Computed values

H atom elimination from ZnH(OH) upon gas-phase electron capture to leave the Zn(OH)⁻ anion
functional: ωB97M-V//ωB97X-D3(BJ)
remark: not checked against measurements
thermochemical threshold energy at 0 K: 1.93 eV

Al3Lu (space group #221), aluminum-on-lutetium antisite defect
functional: r²SCAN + defect scattering theory
remark: not checked against measurements
residual resistivity in the dilute limit: 10.7 μΩ cm per at.%

β-gallia, lithium-for-gallium substitution, ground-state configuration in each charge state
functional: DFT-HSE06
remark: the supercell may bias an open shell's anisotropy; not checked against measurements
slope of the formation energy with tensile biaxial strain in the (001) plane (charge 0): -70 meV/%
slope of the formation energy with tensile strain under uniaxial stress along [100] (charge 0): -41 meV/%

the aqueous cleavage of the Si-O bond of Si(OH)3-OAs(OH)2 (a cluster model of arsenic-doped oxide) by H3PO4, 3 further explicit waters, etchant at 1 mol/L, associative path
functional: r²SCAN-D4/SMD//B3LYP-D4
remark: this method missed its lab check; the change with temperature is unreliable
log10 of the Eyring rate per bond in s⁻¹ (80 °C, 1 mol/L of etchant): 2.5
log10 of the Eyring rate per bond in s⁻¹ (160 °C, 1 mol/L of etchant): 2.3

aqueous [ScF5(H2O)]²⁻, octahedral, singlet
functional: ωB97M-V/SMD//B3LYP-D4 with 12 explicit outer waters
total intrinsic atomic orbital charge on the outer waters: -0.37 e

amorphous InGaZnO4 quenched at 3 K/ps, O atom (neighbours Ga at 1.87 Å (which has 4 O), Zn at 2.09 Å (4 O), In at 2.15 Å (5 O), In at 2.27 Å (6 O); 2.25 Å from the defect) at an O vacancy (charge +2; the missing O was bonded to 2 In, 1 Ga and 1 Zn; nearest metals In at 2.0 Å, Zn at 2.1 Å, Ga at 2.3 Å, In at 2.8 Å and In at 2.8 Å)
functional: r²SCAN ΔSCF
remark: not checked against measurements; a learned potential made the glass; includes a lasting rearrangement of the glass; without the cell's charged background, about 0.2 eV higher per unit of positive charge
core-level O 1s binding-energy shift (relative to its element's mean in the defect-free film): 0.04 eV

In-doped wurtzite GaN with In on 41.7% of cation sites, fully relaxed, single Ga28In20N48 SQS
functional: r²SCAN+rVV10
remark: not checked against measurements
longitudinal sound speed along c at open circuit: 7.00 km/s

Br2 on hydroxylated monoclinic ZrO2(-111) with 4.5 bridging OH per nm², molecular adsorbate, areal density 0.75 nm⁻²
functional: r²SCAN+rVV10
remark: a bond of the surface opens
shortest bond from adsorbate Br to surface Zr: 2.97 Å
shortest bond from adsorbate Br to surface O: 2.26 Å
shortest hydrogen bond (O-H···Br, from the surface's H to the acceptor): 2.55 Å
largest change in Br-Br bond length on adsorption: 0.136 Å